Calculated properties

crystal; space group; case; theory; remark; ΔE_sub [eV]
Rb2AcLaS4; P2/m, #10; antimony incorporated on the sulfur sublattice (Sb_S) (next to 2 Ac, 1 La and 3 Rb), 1 in 16; r2SCAN+D4; -; 4.04
NiZrP2; P4/nmm; B substituting for P (8-fold site), 1 in 16; DFT-LDA; doubtful: it includes the strain energy of another functional's geometry; 1.64
ZnNi2Se4; I4_1/amd, #141; gallium incorporated on the zinc sublattice (Ga_Zn), 1 in 4; DFT (PBEsol); -; -0.08
IrNi7GeSi7; Pm, #6; gold incorporated on the nickel sublattice (Au_Ni) (site 7 of 7), 1 in 14; r2SCAN meta-GGA; -; 1.58
La2Pd4Ga3Si; C222, #21; cadmium incorporated on the gallium sublattice (Cd_Ga) (4-fold site), 1 in 9; r2SCAN+D3(BJ); doubtful: it includes the strain energy of another functional's geometry; 0.87
ZrMoS4; P-3m1, #164; bromine incorporated on the sulfur sublattice (Br_S) (site 4 of 4), 1 in 32; r2SCAN+rVV10; -; 0.75
KMnCl3; I4/mcm, #140; sulfur incorporated on the chlorine sublattice (S_Cl) (2-fold site), 1 in 24; r2SCAN+rVV10; -; 2.74
ordered TaW0.5Mo0.5Se4; P3m1, #156; sulfur incorporated on the selenium sublattice (S_Se) (site 1 of 8), 1 in 24; SevenNet-0 (machine-learned potential); doubtful: it includes the strain energy of another functional's geometry; -0.43
SrPt2In2; P-1, #2; lead incorporated on the indium sublattice (Pb_In) (4-fold site), 1 in 12; r2SCAN+rVV10+SOC; doubtful: it includes the strain energy of another functional's geometry; 0.53
AgAl; Fmm2, #42; copper incorporated on the silver sublattice (Cu_Ag) (site 2 of 4), 1 in 12; DFT-LDA; doubtful: it includes the strain energy of another functional's geometry; 0.06
Ti3Ga; Pm-3n; Ge substituting for Ga, 1 in 8; DFT-LDA; doubtful: it includes the strain energy of another functional's geometry; -0.34
ordered Mg0.125Zn0.875S0.875Te0.125; P1, #1; bismuth incorporated on the zinc sublattice (Bi_Zn) (site 3 of 7), 1 in 14; DFT-LDA; doubtful: it includes the strain energy of another functional's geometry; 2.64
G-phase MnAl12; -; lithium incorporated on the manganese sublattice (Li_Mn), 1 in 4; r2SCAN meta-GGA; -; 1.72
ordered In0.75Ga0.25As0.5Sb0.5; Pmm2, #25; tin incorporated on the antimony sublattice (Sn_Sb), 1 in 8; r2SCAN+D3(BJ)-ATM+SOC; doubtful: it includes the strain energy of another functional's geometry; 0.91
Bi2Pd; Fm-3m, #225; antimony incorporated on the bismuth sublattice (Sb_Bi), 1 in 16; r2SCAN+SOC; doubtful: it includes the strain energy of another functional's geometry; -0.08
stannite Ag2CdSnSe4; -; bismuth incorporated on the selenium sublattice (Bi_Se), 1 in 20; AM05; doubtful: it includes the strain energy of another functional's geometry; 1.46
ordered Mg0.2Cd0.4Zn0.4O; I-4m2, #119; aluminum incorporated on the zinc sublattice (Al_Zn), 1 in 10; DFT (PBEsol); -; -3.69
Na2CoSnO4; P2/m, #10; chlorine incorporated on the oxygen sublattice (Cl_O) (3-fold site), 1 in 16; r2SCAN meta-GGA; -; 2.81
Ti; P6/mmm; Co substituting for Ti (11-fold site), 1 in 36; r2SCAN meta-GGA; -; 0.27
wolframite-type MgWO4; P2/c; Sr substituting for W, 1 in 8; DFT-LDA; doubtful: it includes the strain energy of another functional's geometry; 9.74
Nb3Al2C; P4_132, #213; phosphorus incorporated on the carbon sublattice (P_C), 1 in 4; optB88-vdW; doubtful: it includes the strain energy of another functional's geometry; 0.43
Ti3TaIn2; P4/mmm, #123; niobium incorporated on the tantalum sublattice (Nb_Ta), 1 in 4; r2SCAN meta-GGA; -; -0.10
Sn5BiSe6; C2/m; In substituting for Sn (site 3 of 3), 1 in 20; DFT (PBEsol); -; -0.30
KNa2PO3S; Cm; Se substituting for S, 1 in 4; WC; doubtful: it includes the strain energy of another functional's geometry; 0.41
Au2In2SnSb; P-4m2, #115; bismuth incorporated on the antimony sublattice (Bi_Sb), 1 in 4; DFT-LDA; doubtful: it includes the strain energy of another functional's geometry; 0.04
Hf2Zr2NbN5; I4mm, #107; carbon incorporated on the nitrogen sublattice (C_N) (next to 4 Hf and 2 Zr), 1 in 25; DFT (PBEsol); doubtful: two programs disagree under PBEsol; 1.60
MnPd9Au2; P4/mmm, #123; zinc incorporated on the gold sublattice (Zn_Au), 1 in 4; HSE06 hybrid DFT; -; -1.37
HfZrMoN3; P6_3mc, #186; oxygen incorporated on the nitrogen sublattice (O_N) (next to 3 Hf and 3 Mo), 1 in 24; r2SCAN meta-GGA; -; -1.43
ordered CdS0.75Te0.25; Pm, #6; thallium incorporated on the cadmium sublattice (Tl_Cd) (site 2 of 4), 1 in 16; PET-OMat-S (machine-learned potential); -; 1.08
KLi2As; R-3m; S substituting for As, 1 in 16; DFT-LDA; doubtful: it includes the strain energy of another functional's geometry; -0.92
Sr2OsO6; P-3; Sc substituting for Sr, 1 in 6; DFT (PBEsol); -; -0.95
La2Pt4CuSi3; C222, #21; ruthenium incorporated on the platinum sublattice (Ru_Pt) (site 1 of 3), 1 in 12; DFT (PBEsol); -; 0.42